Computed values

Task: estimate the PBE0-D3(BJ)//ωB97X-D3(BJ) result for the bimolecular gas-phase exchange RhCl(CO)2 + SiH2Cl2 → RhH(CO)2 + SiHCl3 (remark: not checked against measurements).
Answer: transition-state enthalpy at 298 K (relative to the separated reactants, singlet path, step 2 of 2) -55.3 kJ/mol

Q: What does PW6B95-D3(BJ)//ωB97X-D3(BJ) give for the bimolecular gas-phase exchange TiBr4 + SiH2Cl2 → TiHBr3 + SiHBrCl2 (remark: not checked against measurements; part of the path wasn't followed, so the barrier may be higher)?
A: The transition-state enthalpy at 298 K (relative to the separated reactants, singlet path) is 100.0 kJ/mol.

Q: What does PW6B95-D3(BJ)//ωB97X-D3(BJ) give for the gas-phase ligand exchange Ir(acac)(CO)2 + Al(CH3)2Cl → IrCl(CO)2 + Al(acac)(CH3)2 (acac: acetylacetonate) (remark: not checked against measurements)?
A: The transition-state enthalpy at 298 K (relative to the separated reactants, singlet path, step 2 of 2) is -84.4 kJ/mol.

Task: estimate the PBE0-D3(BJ)//ωB97X-D3(BJ) result for the bimolecular gas-phase exchange MoCl5 + BH3 → MoHCl4 + BH2Cl (remark: not checked against measurements).
Answer: transition-state enthalpy at 298 K (relative to the separated reactants, doublet path, step 2 of 2) -47.6 kJ/mol

Q: What does PBE0-D3(BJ)//ωB97X-D3(BJ) give for the gas-phase protolysis Ru(EtCp)(dmpd) + HCl → Ru(EtCp)Cl + Hdmpd (Hdmpd: 2,4-dimethyl-1,3-pentadiene, dmpd: 2,4-dimethylpentadienyl) (remark: the same calculation in ωB97M-V missed its lab check on activation energies)?
A: The transition-state enthalpy at 298 K (relative to the separated reactants, singlet path, step 1 of 2) is 8.9 kJ/mol.

Q: What does CCSD(T)//ωB97X-D3(BJ) give for the bimolecular gas-phase exchange TiF4 + Al(CH3)3 → Ti(CH3)F3 + Al(CH3)2F (remark: not checked against measurements; its basis overbinds saddles with such heavy atoms, so the barrier is probably too low)?
A: The transition-state enthalpy at 298 K (relative to the separated reactants, singlet path, step 2 of 2) is -54.8 kJ/mol.

Task: estimate the PBE0-D3(BJ)//ωB97X-D3(BJ) result for the gas-phase reaction HfCpCl3 + HOSiH2OSiH2OH → Hf(OSiH2OSiH2OH)Cl3 + CpH (path: direct proton transfer from the second OH; second reactant: a molecular model of a pair of neighbouring silanols; surface modeled: silica) (remark: not checked against measurements).
Answer: transition-state enthalpy at 298 K (relative to the separated reactants, singlet path, step 2 of 2) 21.1 kJ/mol

Task: estimate the r²SCAN-D4//ωB97X-D3(BJ) result for the gas-phase protolysis CoCp2 + HI → CoCpI + CpH (remark: the same calculation in ωB97M-V missed its lab check on activation energies).
Answer: transition-state enthalpy at 298 K (relative to the separated reactants, doublet path, step 2 of 2) 26.8 kJ/mol

Task: estimate the r²SCAN-D4//ωB97X-D3(BJ) result for the gas-phase silylation Rh(C2H4)2(acac) + SiH4 → Rh(C2H4)2(SiH3) + Hacac (Hacac: acetylacetone (enol), acac: acetylacetonate) (remark: not checked against measurements).
Answer: transition-state enthalpy at 298 K (relative to the separated reactants, singlet path, step 2 of 2) 89.8 kJ/mol

Task: estimate the r²SCAN-D4//ωB97X-D3(BJ) result for the gas-phase ligand exchange Hf(N(CH3)2)4 + BH3 → HfH(N(CH3)2)3 + BH2N(CH3)2 (remark: not checked against measurements).
Answer: transition-state enthalpy at 298 K (relative to the separated reactants, singlet path, step 2 of 2) -121.6 kJ/mol

Task: estimate the r²SCAN-D4//ωB97X-D3(BJ) result for the gas-phase oxidative addition CoCp(CO) + H2 → CoH2Cp(CO) (remark: the same calculation in ωB97M-V missed its lab check on activation energies).
Answer: transition-state enthalpy at 298 K (relative to the separated reactants, singlet path, step 2 of 2) -61.5 kJ/mol

Task: estimate the PW6B95-D3(BJ)//ωB97X-D3(BJ) result for the insertion reaction HfF4 + SiH2 → Hf(SiH2F)F3 in the gas phase (remark: the same calculation in ωB97M-V missed its lab check on activation energies).
Answer: transition-state enthalpy at 298 K (relative to the separated reactants, singlet path, step 2 of 2) -114.2 kJ/mol